DFT results

Crystal, Space group, System, Method, Density of electronic states g(E) within roughly 0.4 eV on either side of the Fermi level [states/eV per atom]
Sb4CuNiC2S4, Cm, -, hybrid DFT (HSE06), 0.165
Ti8Al4C3N, P2/m, "neutral Al vacancy (site 2 of 2), 32-atom cell", DFT (r2SCAN), 0.491